Simulation summary

Calculations on ordered Al2SiSe0.5S0.5 [No. 1] with HLE16 (remark: doubtful) yield an orientationally averaged effective hole mass (harmonic average) of 0.599 m_e.

With DFT-r2SCAN, we obtain for PbSb2O6 [P-31m] an orientationally averaged effective hole mass (harmonic average) of 0.670 m_e.

With DFT-PBEsol, we obtain for NaB6C [No. 38] an orientationally averaged effective hole mass (harmonic average) of 0.545 m_e.

Calculations on wolframite-type GaTaO4 [P2/c] (+2% biaxial strain in the (001) plane) with DFT-PBEsol (remark: doubtful) yield an orientationally averaged effective hole mass (harmonic average) of 1.845 m_e.

With DFT-PBEsol, we obtain for ordered Cs0.25Rb0.25K0.5SrBi [No. 107] an orientationally averaged effective hole mass (harmonic average) of 0.710 m_e and a median optical transition energy E_med of 2.841 eV.

With AK13, we obtain for C3H7PO2 [No. 2] (remark: doubtful) an orientationally averaged effective hole mass (harmonic average) of 6.295 m_e.

With WC, we obtain for KInBr3 [R3] an orientationally averaged effective hole mass (harmonic average) of 1.071 m_e.

With MS1, we obtain for RbIBr2 [No. 166] (+2.4% uniaxial strain along [0001]) (remark: doubtful) an orientationally averaged effective hole mass (harmonic average) of 2.473 m_e.

Calculations on Ge2PbCl7F [No. 8] with rev-vdW-DF2 yield an orientationally averaged effective hole mass (harmonic average) of 1.919 m_e.

With DFT-PBEsol, we obtain for K5AgO2Te [P4/mmm] an orientationally averaged effective hole mass (harmonic average) of 1.797 m_e, a shear modulus (VRH average) of 11.21 GPa, a Hill Young's modulus EH of 29.09 GPa, an elastic constant C11 of 43.69 GPa and an elastic constant C12 of 8.74 GPa.

With DFT-r2SCAN, we obtain for Bi2TeO6 [No. 41] (-1.5% biaxial strain in the (001) plane) an orientationally averaged effective hole mass (harmonic average) of 2.658 m_e, an E_strain of 4.888 meV/atom and a mean in-plane normal stress in the tension-positive convention of -3.654 GPa.

With DFT-PBEsol, we obtain for Cd6S5Se [No. 160] (at 1 GPa) an orientationally averaged effective hole mass (harmonic average) of 0.324 m_e.